First-principles data

At the DFT (PBEsol) level, tetragonal CaSn3Se2S2 (P4/mmm, No. 123) (+2% (001) biaxial strain, out-of-plane dimension fixed) shows a mean distance to the nearest neighbour of 2.919 Å, a shortest distance from Ca to its first shell of neighbours of 2.919 Å and a longest distance from Ca to its first shell of neighbours of 2.975 Å.

At the DFT (PBEsol) level, monoclinic ordered Sn0.5Si0.125Ge0.375 (Cm, No. 8) (+3% (001) biaxial strain, out-of-plane dimension fixed) shows a mean distance to the nearest neighbour of 2.606 Å, a shortest distance from Si to its first shell of neighbours of 2.516 Å and a longest distance from Si to its first shell of neighbours of 2.667 Å.

At the DFT (PBE) level, FeCoPdNi (Pmm2) (on the lattice of FePtPdNi) shows a mean distance to the nearest neighbour of 2.621 Å and a mean distance from the Co site to its 12 nearest neighbours of 2.648 Å.

According to DFT (PBEsol), a two-dimensional crystal of ordered In0.75Ga0.25Se0.75S0.25 (biaxial in-plane strain ε = -1.5%) has a mean distance to the nearest neighbour of 2.506 Å, a height between the outermost atoms of 5.301 Å, a shortest distance from Se to its first shell of neighbours of 2.479 Å and a longest distance from Se to its first shell of neighbours of 2.654 Å.

At the DFT (PBE) level, a sheet of BiSb3Se6 shows a mean distance to the nearest neighbour of 2.652 Å, a height between the outermost atoms of 6.229 Å, a lattice constant a of 4.029 Å, a lattice constant b of 21.57 Å and a mean distance from the Se site to its first shell of neighbours of 2.722 Å.

According to DFT (PBEsol), cubic Cs2TeI6 (Fm-3m, No. 225) ([110], [001] shear strain component = +2.4%) has a mean distance to the nearest neighbour of 3.185 Å, a shortest distance from Cs to its first shell of neighbours of 4.068 Å and a longest distance from Cs to its first shell of neighbours of 4.142 Å.

According to DFT (PBEsol), trigonal HfO2 (P3_221, No. 154) has a mean distance to the nearest neighbour of 1.936 Å, a lattice constant a of 6.125 Å, a lattice constant c of 6.722 Å and a mean distance from the Hf site to its 4 nearest neighbours of 1.936 Å.

According to DFT (PBE), rocksalt GaN (Fm-3m, No. 225) (-4.5% (001) biaxial strain, out-of-plane dimension fixed) has a mean distance to the nearest neighbour of 2.041 Å, a shortest distance from Ga to its first shell of neighbours of 2.041 Å and a longest distance from Ga to its first shell of neighbours of 2.137 Å.

At the DFT (PBEsol) level, tetragonal MgGaCH (P4/mmm, No. 123) (constrained to the MgAlCH lattice) shows a mean distance to the nearest neighbour of 2.137 Å and a mean distance from the Ga site to its 6 nearest neighbours of 2.145 Å.

At the DFT (PBEsol) level, orthorhombic VWTi2O8 (Pmmm, No. 47) (constrained to the HfWTi2O8 lattice) shows a mean distance to the nearest neighbour of 1.990 Å and a mean distance from the V site to its 6 nearest neighbours of 1.991 Å.

According to DFT (PBE), trigonal NbMo2CN2 (P3m1, No. 156) ([0001], [11-20] shear strain component = +4.5%) has a mean distance to the nearest neighbour of 2.148 Å, a shortest distance from Mo to its first shell of neighbours of 2.128 Å and a longest distance from Mo to its first shell of neighbours of 2.266 Å.

At the DFT (PBE) level, orthorhombic MnFe2 (Fmmm, No. 69) ([001], [100] shear strain component = +1.5%) shows a mean distance to the nearest neighbour of 2.426 Å, a shortest distance from Fe to its first shell of neighbours of 2.426 Å and a longest distance from Fe to its first shell of neighbours of 2.480 Å.

According to rev-vdW-DF2, tetragonal ZnCuO2 (P4mm, No. 99) (constrained to the ZnSnO2 lattice) has a mean distance to the nearest neighbour of 1.959 Å and a mean distance from the Cu site to its 4 nearest neighbours of 1.956 Å.

At the DFT (PBE) level, monoclinic ordered PtGe0.5Si0.5 (P2_1/m, No. 11) (constrained to the Ni2GeSi lattice) shows a mean distance to the nearest neighbour of 2.364 Å and a mean distance from the Pt site to its 10 nearest neighbours of 2.546 Å.

According to PBE+D3(BJ), WMo3Te8 (Pm) (+3% biaxial strain in the (001) plane, other dimensions held) has a mean distance to the nearest neighbour of 2.741 Å, a shortest distance from Mo to its first shell of neighbours of 2.700 Å and a longest distance from Mo to its first shell of neighbours of 2.968 Å.

At the DFT (PBE) level, monoclinic Fe3Pt2Ni5 (C2/m, No. 12) (+4.5% (001) biaxial strain, out-of-plane dimension fixed) shows a mean distance to the nearest neighbour of 2.581 Å, a shortest distance from Fe to its first shell of neighbours of 2.511 Å and a longest distance from Fe to its first shell of neighbours of 2.752 Å.

At the rev-vdW-DF2 level, monoclinic FeSbTe4 (P2/m, No. 10) ([010], [001] shear strain component = +3.6%) shows a mean distance to the nearest neighbour of 2.645 Å, a shortest distance from Te to its first shell of neighbours of 2.570 Å and a longest distance from Te to its first shell of neighbours of 2.604 Å.

At the DFT (PBE) level, cubic SnS2O6 (Pa-3, No. 205) (constrained to the SnSe2O6 lattice) shows a mean distance to the nearest neighbour of 1.634 Å and a mean distance from the S site to its 3 nearest neighbours of 1.576 Å.

According to DFT (PBEsol), orthorhombic NaCdHBr2 (Pmmm, No. 47) (constrained to the NaZnHBr2 lattice) has a mean distance to the nearest neighbour of 2.427 Å and a mean distance from the Cd site to its 2 nearest neighbours of 1.756 Å.

According to PBE+D3(BJ), rhombohedral MgCuPBr (R3m, No. 160) (constrained to the MgCuPCl lattice) has a mean distance to the nearest neighbour of 2.434 Å and a mean distance from the Br site to its 3 nearest neighbours of 2.650 Å.

According to DFT (PBEsol), Au3PdCu4Sn4 (Amm2) (-2.25% uniaxial strain along [100], other dimensions held) has a mean distance to the nearest neighbour of 2.640 Å, a shortest distance from Sn to its first shell of neighbours of 2.649 Å and a longest distance from Sn to its first shell of neighbours of 2.892 Å.

According to PBE+D3(BJ), orthorhombic HfGeTi2O8 (Pmm2, No. 25) ([010], [001] shear strain component = +0.75%) has a mean distance to the nearest neighbour of 1.898 Å, a shortest distance from Hf to its first shell of neighbours of 1.927 Å and a longest distance from Hf to its first shell of neighbours of 2.028 Å.

At the DFT (PBEsol) level, a sheet of ZrSnSe4 (-1.2% biaxial strain in its plane) shows a mean distance to the nearest neighbour of 2.675 Å, a height between the outermost atoms of 3.235 Å, a shortest distance from Sn to its first shell of neighbours of 2.684 Å and a longest distance from Sn to its first shell of neighbours of 2.765 Å.

According to DFT (PBEsol), HfZrN2 (C2/m) (+3.6% shear strain between [100] and [010]) has a mean distance to the nearest neighbour of 2.224 Å, a shortest distance from Zr to its first shell of neighbours of 2.241 Å and a longest distance from Zr to its first shell of neighbours of 2.325 Å.

At the DFT (PBEsol) level, a two-dimensional crystal of ScGe2SbSe5 (biaxial in-plane strain ε = -1.5%) shows a mean distance to the nearest neighbour of 2.716 Å, a height between the outermost atoms of 13.16 Å, a shortest distance from Se to its first shell of neighbours of 2.592 Å and a longest distance from Se to its first shell of neighbours of 2.967 Å.

According to PBE+D3(BJ), trigonal ordered VWSe3.5Te0.5 (P3m1, No. 156) (constrained to the Ta2W2Se7Te lattice) has a mean distance to the nearest neighbour of 2.543 Å and a mean distance from the V site to its 6 nearest neighbours of 2.508 Å.

At the rVV10 level, orthorhombic CdSnO2 (Cmc2_1, No. 36) (constrained to the PbSnO2 lattice) shows a mean distance to the nearest neighbour of 2.188 Å and a mean distance from the Cd site to its 4 nearest neighbours of 2.414 Å.

At the DFT (LDA) level, orthorhombic ordered KCl0.75Br0.25 (Pmmm, No. 47) (+2.4% (010) biaxial strain, out-of-plane dimension fixed) shows a mean distance to the nearest neighbour of 3.215 Å, a shortest distance from K to its first shell of neighbours of 3.196 Å and a longest distance from K to its first shell of neighbours of 3.804 Å.

At the DFT (r2SCAN) level, monoclinic CuGaW2O8 (P2, No. 3) (-3.6% uniaxial deformation along [001], cell otherwise fixed) shows a mean distance to the nearest neighbour of 1.863 Å, a shortest distance from Cu to its first shell of neighbours of 2.015 Å and a longest distance from Cu to its first shell of neighbours of 2.210 Å.

At the DFT (PBEsol) level, a two-dimensional crystal of ordered Ge0.25Sn0.75O shows a mean distance to the nearest neighbour of 2.109 Å, a height between the outermost atoms of 2.356 Å, a lattice constant a of 4.065 Å, a lattice constant b of 6.733 Å and a mean distance from the Ge site to its 4 nearest neighbours of 2.088 Å.

According to DFT (PBEsol), monoclinic CsReN2F2 (C2/c, No. 15) (+2% uniaxial deformation along [100], cell otherwise fixed) has a mean distance to the nearest neighbour of 2.019 Å, a shortest distance from N to its first shell of neighbours of 1.744 Å and a longest distance from N to its first shell of neighbours of 1.744 Å.

According to DFT (PBE), monoclinic HfTaNbN3 (Cm, No. 8) ([001], [010] shear strain component = +2.25%) has a mean distance to the nearest neighbour of 2.199 Å, a shortest distance from Hf to its first shell of neighbours of 2.211 Å and a longest distance from Hf to its first shell of neighbours of 2.273 Å.